Simulation summary

## In interstitial near the amorphous HfO2/amorphous In3GaZn2O8 interface, 1.0 Å into the amorphous HfO2 from interface 1, bonded to 4 O at charge +3, bonded to 1 In + 3 O at charge +1
DFT-HSE06 results
remark: one site in one model; a metastable level; includes a wider rearrangement of the stack; not converged with the cell's size; this method missed its lab check; includes rebonding
E − EV of amorphous In3GaZn2O8 for the vertical +2 → +1 transition: 2.45 eV
relaxation energy after the vertical transition from charge +2 to +1: 1.13 eV
E − EV of amorphous In3GaZn2O8 for the vertical +1 → +2 transition: 0.31 eV
relaxation energy after the vertical transition from charge +1 to +2: 1.01 eV
mass-weighted displacement ΔQ between charge states +2 and +1: 8.1 amu^½ Å

## O interstitial near the amorphous Al2O3/amorphous In3GaZn2O8 interface, interface 1, 2.3 Å deep in a-Al2O3, charge +2 bonded to 2 O, charge -2 bonded to 1 Al + 1 In + 1 Zn
DFT-HSE06 results
remark: one site in one model; the defect moves or rebonds away from this site; its depth differs with its charge; this method missed its lab check; includes rebonding
E − EV of amorphous In3GaZn2O8 for the vertical +1 → 0 transition: 2.94 eV
relaxation energy after the vertical transition from charge +1 to 0: 1.87 eV
mass-weighted displacement ΔQ between charge states +1 and 0: 16.2 amu^½ Å